Computed values

Compound, Space group, Case, Functional, Remark, Substitution energy E_sub [eV]
Rh6VW, "P-6m2, No. 187", "Nb_V, 1 of 6 replaced", r2SCAN, -, -0.55
Al4As5In2Sb, "P3m1, No. 156", "Ge_Al (site 2 of 4), 1 of 16 replaced", PBEsol, -, 1.38
InMgN3Si, "Cc, No. 9", "Ge_Si, 1 of 8 replaced", rSCAN, doubtful: it includes the strain energy of another functional's geometry, 2.67
C3HfNbTa, "P4mm, No. 99", "W_Ta (site 2 of 2), 1 of 8 replaced", SCAN+rVV10, doubtful: it includes the strain energy of another functional's geometry, 1.94
GaHf4Pd, "P4/mcc, No. 124", "In_Pd, 1 of 4 replaced", HSE06, doubtful: it includes the strain energy of another functional's geometry, 1.45
As2Ga5In2Sb5, "Imm2, No. 44", "P_As, 1 of 4 replaced", optB86b-vdW, doubtful: it includes the strain energy of another functional's geometry, 0.02
ordered In0.25Ga0.5Al0.25As, "Pm, No. 6", "Ge_Ga (site 2 of 2), 1 of 8 replaced", PET-MAD-S 1.6 (machine-learned potential), -, 0.96
Nb5Sn, "C2/m, No. 12", "Sb_Sn, 1 of 4 replaced", LDA, doubtful: it includes the strain energy of another functional's geometry, -0.10
Pb3Se2SnTe2, "P4mm, No. 99", "Ag_Sn, 1 of 4 replaced", HSE06, doubtful: it includes the strain energy of another functional's geometry, 0.53
AlAu3Y2Zn4, "P-4m2, No. 115", "Ni_Zn (site 3 of 3), 1 of 16 replaced", PBEsol, -, -0.03
SbTeU, "P4/nmm, No. 129", "Hf_U, 1 of 8 replaced", LDA, doubtful: it includes the strain energy of another functional's geometry, -0.28
AgCoCuNi, "Pmm2, No. 25", "Pd_Ag, 1 of 8 replaced", r2SCAN+rVV10, doubtful: it includes the strain energy of another functional's geometry, -0.83